Calculated properties

compound & symmetry & method & ⟨V_Bader⟩(K) [Å3] & ⟨V_Bader⟩(Ag) [Å3] & ⟨V_Bader⟩(Pt) [Å3] & ⟨V_Bader⟩(F) [Å3] \\
\hline
KAgPtF6 & P-31c & r2SCAN & 18.9 & 21.6 & 12.5 & 13.8 \\